Calculated properties

formula  symmetry  functional  result
ScIn2N3  Imm2, No. 44  vdW-DF-C09  electron effective mass 0.26 electron masses
HfVW2  F-43m  r2SCAN  phonon-limited resistivity at 300 K 14.6 μΩ cm